## amorphous In-Ga-Zn-O (In:Ga:Zn = 2:3:1), H atom (neighbours Ga at 1.62 Å (which has 3 O), In at 2.08 Å (5 O); nearest O at 2.61 and 2.65 Å) at an O vacancy with one H 3.4 Å away (charge -1; as H on metal; the missing O was bonded to 2 In, 1 Ga and 1 Zn; the metals nearest to the vacant site are In at 1.5 Å, In at 1.8 Å, In at 2.6 Å, In at 2.8 Å and Ga at 3.4 Å)
HSE06 on r2SCAN geometries results
remark: such values missed their lab check, which had only other elements; a learned potential made the glass; metals trap two of the electrons, and in HSE06 such forms are almost never as stable as charge +1
²H quadrupolar coupling constant (C_Q): 0.080 MHz
η_Q: 0.10

## niobium phosphide (NbP) (space group I4₁md, No. 109), unsupported (100) film with a thickness of 0.67 nm, made, 4 atomic planes, ordered array of 2.6 Cl adatoms per nm² on the upper surface, at 300 K, current flow in the [010] direction
DFT (r2SCAN) results
remark: not checked against measurements
ballistic Landauer conductance per unit width at μ − E_F = -0.2 eV: 3.44 G₀/nm
ballistic Landauer conductance per unit width at μ − E_F = -0.1 eV: 3.28 G₀/nm
ballistic Landauer conductance per unit width at μ − E_F = +0.1 eV: 3.61 G₀/nm
ballistic Landauer conductance per unit width at μ − E_F = +0.2 eV: 3.25 G₀/nm